First-principles data

Sn₄GeTe₅ (space group C2/m), Sn_Te⁰ defect (site 1 of 3), 30 atoms per supercell, pure elements as reference / hybrid DFT (HSE06) (remark: doubtful: it includes the strain energy of another functional's geometry) / defect formation enthalpy ΔHf 1.54 eV
RbLiTeCl₆ (space group P312), Rbᵢ⁰ defect, 27 atoms per supercell, pure elements as reference / r2SCAN+D4 / defect formation enthalpy ΔHf -1.55 eV
Cu₅Si₂S₇ (space group C2), Sᵢ⁰ defect, 28 atoms per supercell, pure elements as reference / DFT (LDA) (remark: doubtful: it includes the strain energy of another functional's geometry) / defect formation enthalpy ΔHf 1.44 eV
Hf₆C₃N₂O (space group P1̄), V_C⁰ defect (site 2 of 2), 36 atoms per supercell, pure elements as reference / hybrid DFT (HSE06) (remark: doubtful: it includes the strain energy of another functional's geometry) / defect formation enthalpy ΔHf 2.80 eV
Zr₄InTe₈ (space group R3̄m), Nᵢ⁰ defect, 26 atoms per supercell, pure elements as reference / BEEF-vdW (remark: doubtful: it includes the strain energy of another functional's geometry) / defect formation enthalpy ΔHf 0.00 eV
Zr3GeO8 (space group I-42m), neutral O interstitial, 24-atom cell, from the pure elements / DFT (r2SCAN) / defect formation enthalpy ΔHf 2.29 eV
Sc₂AgAl₂ (space group P4/mbm), V_Ag⁰ defect, 30 atoms per supercell, pure elements as reference / hybrid DFT (HSE06) (remark: doubtful: it includes the strain energy of another functional's geometry) / defect formation enthalpy ΔHf 1.79 eV
L13 Pt₃Cu, Cu_Pt⁰ defect (next to 2 Cu and 10 Pt), Pt-rich limit, 32-atom supercell / hybrid DFT (HSE06) (remark: doubtful: it includes the strain energy of another functional's geometry) / defect formation enthalpy ΔHf 0.84 eV